First-principles data

At the PBEsol level, K<sub>2</sub>I<sub>2</sub>BrCl in P1, triclinic shows a highest zone-centre vibration of the computed cell of 188.5 cm⁻¹.

According to PBEsol, Hg2SeS in Cmmm has a highest zone-centre vibration of the computed cell of 269.6 cm⁻¹ and an energy of mixing from HgS and HgSe in the P42/mnm structure of 2.253 meV/atom.

According to r2SCAN, Tl2Cu6Se3S in Cm has a highest zone-centre vibration of the computed cell of 284.8 cm⁻¹.

At the BEEF-vdW level, Ga<sub>3</sub>BN<sub>4</sub> in P-43m, cubic shows a highest zone-centre vibration of the computed cell of 709.2 cm⁻¹ and an energy of mixing from GaN and BN in the F-43m structure of 209.8 meV/atom.

According to PET-OMat-S (machine-learned potential), Li<sub>3</sub>RhO<sub>4</sub> in Cmmm, orthorhombic (ε<sub>biax</sub> = -2% in the (010) plane) has a highest zone-centre vibration of the computed cell of 627.4 cm⁻¹, an energy relative to the unstrained cell of 3.418 meV/atom and a mean in-plane stress, positive in tension of -3.180 GPa.

According to r2SCAN, rhombohedral YOF in R-3m, rhombohedral has a highest zone-centre vibration of the computed cell of 570.5 cm⁻¹.

At the r2SCAN level, MnPtCl<sub>6</sub> in R-3, rhombohedral shows a highest zone-centre vibration of the computed cell of 327.5 cm⁻¹.

According to HSE06, Mg<sub>3</sub>ZnO<sub>2</sub>S<sub>2</sub> in C2, monoclinic has a highest zone-centre vibration of the computed cell of 512.5 cm⁻¹ and an energy of mixing from Zn2OS and Mg2OS in the I-42d structure of -2.795 meV/atom.

At the HSE06 level, HfZrSi<sub>4</sub>C<sub>6</sub> in Cm, monoclinic shows a highest zone-centre vibration of the computed cell of 812.4 cm⁻¹ and an energy of mixing from HfSi2C3 and ZrSi2C3 in the Imm2 structure of 0.263 meV/atom.

At the PET-OMat-S (machine-learned potential) level, Nb<sub>6</sub>Mo<sub>2</sub>WPt<sub>3</sub> in Immm, orthorhombic (remark: doubtful: the cells may differ in a second way, such as a distortion that only some of them made, so their differences needn't come from the stated change) shows a highest zone-centre vibration of the computed cell of 207.8 cm⁻¹.

According to r2SCAN, monoclinic ordered HgS$_{0.2}$Se$_{0.2}$Te$_{0.6}$ in Cm has a highest zone-centre vibration of the computed cell of 230.8 cm⁻¹.

At the MACE-MPA-0 (machine-learned potential) level, Ca<sub>8</sub>N<sub>2</sub>P<sub>2</sub>TeSe in Amm2, orthorhombic shows a highest zone-centre vibration of the computed cell of 454.6 cm⁻¹.